DFT results

Si(111), with one H on each top Si atom, etch step (*Si)3SiH + H2(g) → (*Si)2SiH2 + *SiH (H2 breaking the Si-Si back bond), 1.15 nm² cell by transition-state theory on ωB97M-V//r²SCAN+rVV10 with a CCSD(T) cluster correction (remark: r2SCAN+rVV10 missed its lab check on barriers) → log10 of the reaction rate per free site (s⁻¹) from the gas at 1 Torr and 25 °C -48.2, log10 of the reaction rate per free site (s⁻¹) from the gas at 1 Torr and 250 °C -25.7, log10 of the reaction rate per free site (s⁻¹) from the gas at 1 Torr and 600 °C -13.7